{"formula": "orthorhombic ScIn₂YN₄", "sg": "#25", "xc": "SOGGA", "bulk elastic modulus [GPa]": 133}
{"formula": "tetragonal ZrFeNi₆", "sg": "#123", "xc": "r2SCAN meta-GGA", "bulk elastic modulus [GPa]": 195}
{"formula": "tetragonal Sc₅Au₃", "sg": "#123", "xc": "r2SCAN meta-GGA", "bulk elastic modulus [GPa]": 85}
{"formula": "cubic Ti₇Ni", "sg": "#229", "xc": "MEAM (force field)", "bulk elastic modulus [GPa]": 113}
{"formula": "IrAuS4", "sg": "P2/m", "xc": "PET-MAD-S 1.6 (machine-learned potential)", "bulk elastic modulus [GPa]": 63}
{"formula": "tetragonal Zr₈C₄O", "sg": "#115", "xc": "SevenNet-0 (machine-learned potential)", "bulk elastic modulus [GPa]": 148}
{"formula": "MnFe2In3", "sg": "P4/mmm", "xc": "DFT (PBEsol)", "remark": "not the ground state", "bulk elastic modulus [GPa]": 102}
{"formula": "orthorhombic Rb₂AuBi", "sg": "#63", "xc": "PET-OMat-S (machine-learned potential)", "bulk elastic modulus [GPa]": 14}
{"formula": "Y3Ir3Sn", "sg": "Cmcm", "xc": "DFT (PBEsol)", "bulk elastic modulus [GPa]": 124}
{"formula": "orthorhombic TaV₂Ni₆Cd₃", "sg": "#65", "xc": "r2SCAN meta-GGA", "bulk elastic modulus [GPa]": 160}
{"formula": "Nb6Mo", "sg": "R-3", "xc": "PET-OMAD-S (machine-learned potential)", "bulk elastic modulus [GPa]": 160}
{"formula": "orthorhombic SrPdPt₂O₆", "sg": "#65", "xc": "MACE-MPA-0 (machine-learned potential)", "bulk elastic modulus [GPa]": 150}